Formula & Space group & System & Functional & Typical nearest-neighbour Si–Si separation [Å] & Typical separation of Si from its nearest Ni neighbour [Å] & Typical nearest-neighbour Ni–Ni separation [Å] \\
\hline
cubic Ni₃Si (trinickel silicide) & Pm-3m & disorder due to antisite defects, Bragg–Williams order parameter 0.74, with 1 for perfect order and 0 for complete disorder, initialized ferromagnetically & DFT-PBEsol & 2.64 & 2.34 & 2.42 \\